Simulation summary

HSE06 on r2SCAN geometries gives Ga substituting for As at the As core of a 90° Shockley partial in cubic GaAs (gallium monoarsenide) (F-43m) (Burgers vector 1/6⟨112⟩, line along ⟨110⟩, glide plane (111), core structure: glide set, with the double-period reconstruction, one defect per 16.0 Å of line) (remark: the same calculation in r2SCAN missed its lab check in Si; includes the potential of a charged line, which depends on the cell) a binding energy to the dislocation (positive if they attract, Fermi level 0.25 eV above the valence band) of 1.68 eV and a binding energy to the dislocation (positive if they attract, Fermi level 1.11 eV above the valence band) of 1.97 eV.
HSE06 on r2SCAN geometries gives Ni_Si at the C-core 30° Shockley partial in the basal plane of hexagonal SiC (carborundum) (P63mc) (4H polytype, Burgers vector 1/3⟨1-100⟩, line along ⟨11-20⟩, glide plane (0001), core structure: glide set, with its core atoms paired along the line, one defect per 12.3 Å of line) (remark: the same calculation in r2SCAN missed its lab check in Si) a binding energy to the dislocation (positive if they attract, Fermi level 0.46 eV above the valence band) of 1.61 eV and a binding energy to the dislocation (positive if they attract, Fermi level 2.39 eV above the valence band) of 1.14 eV.
DFT-r2SCAN predicts that interstitial F at the threading edge (a-type) dislocation in GaN (P63mc) (Burgers vector 1/3⟨11-20⟩, line along [0001], glide plane (1-100), core structure: 5/7 ring, one defect per 10.4 Å of line) (remark: this method missed its lab check in Si) has a binding energy to the dislocation (positive if they attract, Fermi level 51% of the way up the gap, charge +1 at the core and -1 in the bulk) of 3.96 eV, a binding energy to the dislocation (positive if they attract, charge +1) of 6.15 eV, a binding energy to the dislocation (positive if they attract, charge 0) of 4.64 eV and a binding energy to the dislocation (positive if they attract, charge -1) of 2.68 eV.
r2SCAN on PBEsol geometries gives substitutional Rh (Mo site) at the 1/2⟨111⟩ dislocation of screw character in cubic Mo (molybdenum) (Im-3m) (b = 1/2⟨111⟩, ξ ∥ ⟨111⟩, defect repeated periodically every 8.1 Å along the line) (remark: this method missed its lab check in other metals) a binding energy to the dislocation (positive if they attract) of 0.86 eV.
dielectric-dependent r2SCAN hybrid on r2SCAN geometries gives N interstitial at the perfect 60° dislocation in cubic Si (elemental silicon) (Fd-3m) (Burgers vector 1/2⟨110⟩, line along ⟨110⟩, glide plane (111), core structure: glide set, with a 5/7 ring and its core atoms paired along the line, one defect per 15.4 Å of line) (remark: the same calculation in r2SCAN missed its lab check) a binding energy to the dislocation (positive if they attract, charge 0) of 1.99 eV.
dielectric-dependent r2SCAN hybrid on r2SCAN geometries gives copper interstitial at the Lomer edge dislocation in cubic Ge (germanium) (Fd-3m) (Burgers vector 1/2⟨110⟩, line along ⟨110⟩, glide plane (001), core structure: 5/7 ring, one defect per 16.1 Å of line) (remark: the same calculation in r2SCAN missed its lab check in Si; an electronic state is unsure; the crystal between the cell's cores is strongly sheared) a binding energy to the dislocation (positive if they attract, charge +1) of 0.41 eV.
r2SCAN on PBEsol geometries predicts that Cr_Cu at the 60° 1/2⟨110⟩ dislocation in cubic Cu (copper) (Fm-3m) (b = 1/2⟨110⟩, line direction ⟨110⟩, slip plane (111), defect spacing of 7.6 Å along the line) (remark: this method missed its lab check) has a binding energy to the dislocation (positive if they attract) of 0.20 eV.
DFT-PBEsol predicts that Ge on Ru's site at the basal ⟨a⟩ edge dislocation in Ru (P63/mmc) (Burgers vector 1/3⟨11-20⟩, line along ⟨1-100⟩, glide plane (0001), one defect per 9.3 Å of line) (remark: the same calculation in r2SCAN missed its lab check in other metals) has a binding energy to the dislocation (positive if they attract) of 1.42 eV.
RPBE on PBEsol geometries predicts that ruthenium replacing rhodium at the pure edge (1/2)⟨110⟩ dislocation in cubic Rh (elemental rhodium) (Fm-3m) (b = 1/2⟨110⟩, line direction ⟨112⟩, slip plane (111), defect spacing of 9.3 Å along the line) (remark: the same calculation in r2SCAN missed its lab check in other metals; only the best place tried, as it's hardly bound or is repelled) has a binding energy to the dislocation (positive if they attract) of 0.02 eV.
r2SCAN on PBEsol geometries predicts that P on Ta's site at the 1/2⟨111⟩ screw dislocation in Ta (Im-3m) (Burgers vector 1/2⟨111⟩, line along ⟨111⟩, one defect per 8.5 Å of line) (remark: this method missed its lab check) has a binding energy to the dislocation (positive if they attract) of 0.90 eV.